Computed values

- ScFeSi in Pnma: DFT-r2SCAN density 4.64 g/cm³, energy above competing phases -5 meV/atom, cohesive energy 5.06 eV/atom, states at Fermi level 0.41 per eV per atom
- ZnAlPSe in Pmm2: DD-r2SCANH with spin-orbit coupling excess of the least direct gap over the band gap by DD-r2SCANH 0.48 eV
- TaBe2 in Fd-3m: r2SCAN+rVV10 density 9.63 g/cm³, energy above competing phases 33 meV/atom, cohesive energy 5.58 eV/atom, states at Fermi level 0.41 per eV per atom; vs experimental value: density 9.577 g/cm³ (X-ray density)
- InGaSnO5 in P2/m: HISS computed band gap by HISS 4.27 eV, computed excess of the least direct gap over the band gap by HISS 0.01 eV
- B2 MgO: DFT-r2SCAN formation energy -2.16 eV/atom; vs experimental value: MgO (Fm-3m): formation enthalpy -601.6 kJ/mol
- Nb4NiSi in P4/mcc, (100) slab, without spin polarization: DFT-r2SCAN surface energy 2.74 J/m2
- Sr3Ga2O6 in I4/mmm, (101) slab: DFT-r2SCAN surface energy 0.93 J/m2
- Co2MnGe in Fm-3m: OFR2 density 9.01 g/cm³, states at Fermi level 0.32 per eV per atom
- MnBO3 in C2/c: r2SCAN+U computed band gap 0.50 eV
- full-Heusler Ni2MnSb: DFT-r2SCAN shear modulus 29 GPa, Young's modulus 81 GPa
- CaMgPd in Pnma: DFT-r2SCAN computed band gap 0.00 eV
- chalcopyrite CuAlTe2: r2SCAN+rVV10 lattice thermal conductivity in its best direction at 300 K by the Boltzmann equation in r2SCAN 11.10 W/(m K)
- Ca2Pd3 in Immm: r2SCAN+rVV10 volume 20.6 Å³/atom
- K2ZrSi3O9 in P63/m: DFT-HSE06 computed band gap 6.68 eV
- YRhGa3Ge in Cmcm: DFT-r2SCAN formation energy -0.64 eV/atom
- AgCuHgSnTe4 in I-4, (213) slab: DFT-r2SCAN surface energy 0.33 J/m2
- Nb6PtGe in Pm-3: r2SCAN+rVV10 shear modulus 87 GPa, Young's modulus 227 GPa
- Ca3Ti2O7 in Cmcm: r2SCAN with the gap of HSE06, with independent particles highest principal long-wave refractive index 2.14, energy of the single oscillator that stands for its dispersion 7.6 eV
- Ba3MgNb2O9 in P-3m1: a fit to the RPA's screening (on r2SCAN's bands) inverse range of the screening 1.42 Å⁻¹
- Tb2SeS in R3m: linear response in r2SCAN electron-phonon coupling λ 0.11
- BiInTa2O8 in P2/c: r2SCAN+rVV10 net magnetic moment 0.00 μB/atom
- InAlP2 in P-4m2: DFT-r2SCAN electronic permittivity by r2SCAN 8.34
- TlTeF5 in Pnma, (100) slab: r2SCAN+rVV10 ionization energy 7.51 eV
- RbCaBrCl2 in P4mm: r2SCAN+rVV10 volume 32.3 Å³/atom